DFT results

clean Ru(0001) surface, band of the umbrella of CH3 bonded to N (mixed with the antisymmetric deformation of CH3 bonded to N; 2 modes per cell) at the reacting site before the step NMe2* → NMe* + CH3* (earlier: NMe2 is adsorbed alone), lateral cell size 1.0 nm² by r2SCAN+rVV10 (remark: not checked against measurements) -> IR intensity per cell from the dynamic dipole normal to the surface 3.1 km/mol
sinoite (Si2N2O), substitutional Bi on the Si site, net spin moment: 1 μB for charge -2, 0 μB for charge -3, metastable defect configuration for charge -2 by HISS + one-dimensional multiphonon theory with HSE06 coupling (remark: it has rearranged away from the named sites; one charge is never the lowest (negative U); the same atoms are lower as another defect; one vibration describes it poorly; the repulsion is overstated; such values missed their lab check badly, and real capture can be far faster) -> electron capture cross section by direct multiphonon emission at room temperature for the defect in charge state -2 7.1e-22 cm²
wurtzite GaN, substitutional Cr on the Ga site, neutral charge state, spin moment 3 μB, defect density 1×10²⁰ cm⁻³ by PBEsol (partly with r2SCAN force constants) + T-matrix and Boltzmann transport (remark: the same calculation in r2SCAN missed its lab check; leaves out scattering by the defect's spin or reorientation; from a small supercell, whose images affect the defect strongly; the force constants are rough; sensitive to a small gap between the defect's levels) -> in-plane (⊥ c) lattice thermal conductivity at room temperature 98.3 W/(m·K), κph(300 K) along c 110 W/(m·K)
α-cristobalite SiO2 cut along the (101) plane and hydroxylated to 4.9 Q³ Si–OH groups per nm², etch step (*O)SiF3 + ClF3(g) → *OClF2 + SiF4(g) (ClF3 breaking the last Si-O back bond; once the site has reacted with 2 HF), periodic slab with a lateral area of 1.63 nm² by r2SCAN+rVV10 (remark: not checked against measurements) -> adsorption energy of the pre-reaction complex (negative if exothermic) -0.57 eV, relative energy of the separated products (separated reactants = 0) -0.13 eV, energy of reaction for the most favourable site examined, with reactants and products at infinite separation -0.57 eV, relative energy of the adsorbed product state (separated reactants = 0) -0.45 eV
HfZrO4 (Pc), Ta on Hf's site next to a vacancy of O, an ordered alloy, in its lowest form at each charge by DD-r2SCAN (remark: not checked against measurements) -> algebraically smallest eigenvalue of Pij, the elastic dipole tensor, in the +3 charge state with EF at the valence-band edge (positive if the crystal expands) -9.9 eV, intermediate principal value of the elastic dipole tensor (positive = expansive) for charge state +3, Fermi level at the VBM 0.2 eV, highest elastic dipole principal value for the defect with charge +3, Fermi level at the top of the valence band (expansion positive) 8.1 eV
amorphous In-Ga-Zn oxide (In:Ga:Zn = 1:1:4), O atom (bonded to 1 Ga and 3 Zn; 3.88 Å from the defect) at interstitial H (charge -1; as a hydroxyl; nearest metals Zn at 2.5 Å, Zn at 2.5 Å, Zn at 2.5 Å, Zn at 2.8 Å and Ga at 3.2 Å) by LAK on r2SCAN geometries (remark: such values missed their lab check; a learned potential made the glass; it may ionize in a larger cell; metals trap two of the electrons, and in HSE06 such forms are almost never as stable as charge +1) -> ¹⁷O quadrupolar coupling constant C_Q 2.31 MHz
monoclinic (P21/c) HfO2 with K on 6.25% of the cation sites and compensating vacancies on 4.69% of the O sites, stress-free, one quasi-random Hf30K2O61 cell by HSE06 (remark: not checked against measurements) -> mean optical dielectric constant 4.12
amorphous Ga-Zn oxide (Ga:Zn = 1:1), Ga atom (bonded to 4 O; 3.80 Å from the defect) at interstitial H (charge -1; as a hydroxyl; nearest metals Zn at 2.3 Å, Zn at 2.4 Å, Ga at 2.6 Å, Zn at 2.9 Å and Ga at 2.9 Å) by r2SCAN (remark: not checked against measurements; a learned potential made the glass; metals trap two of the electrons; includes a lasting rearrangement of the glass; without the cell's charged background, about 0.2 eV higher per unit of positive charge; with the core hole its sign may differ) -> initial-state chemical shift of the Ga 1s binding energy from its mean in the defect-free film -0.03 eV, initial-state contribution to the Ga 1s binding energy shift, referenced to the same atom with no defect present -0.06 eV
zinc-blende GaAs (F-43m, cubic), substitutional Zn on the Ga site adjacent to a vacancy on the As sublattice, net spin moment: 1 μB for charge +1, 0 μB for charge 0, metastable defect configuration for charge 0 by r2SCAN (remark: one charge is never the lowest (negative U); one vibration describes it poorly; one charge would lose its carrier to a band; from an extrapolated curve; such barriers missed their lab check, and real ones can be far lower) -> Marcus barrier for electron capture in charge state +1 0.08 eV, Eb,p (classical, CC diagram, q = 0 before capture) 0.24 eV, Marcus barrier for valence-band hole capture by the 0 charge state 0.21 eV
rock-salt MgO, substitutional N on the O site adjacent to substitutional N on the O site, lowest-energy structure taken separately for each charge by DD-r2SCAN (remark: not checked against measurements) -> relaxation volume for q = +2, EF at the VBM 14.0 Å^3, trace of the relaxation volume tensor for q = +2, EF at the CBM 34.8 Å^3
TiSi2 (Fddd, orthorhombic), freestanding 0.87-nm-thick (111)-oriented thin film, a < b < c setting, 14 atomic layers, Si-terminated on both faces with the cut 0.28 Å above the next Si layer, ordered H adlayer of 4.4 atoms/nm² on the top face by RPBE on rescaled r2SCAN geometries -> density of states at the Fermi energy per conductor atom 0.443 states/(eV atom)
sigma-5 (310)[001] symmetric tilt grain boundary in fcc Ir with Ta impurity, solute on the Ir site 0.6 Å away from the interface plane, boundary area of 0.94 nm² per solute atom by r2SCAN (remark: this method missed its lab check) -> segregation energy relative to a substitutional site in bulk Ir (negative = favorable segregation) 0.54 eV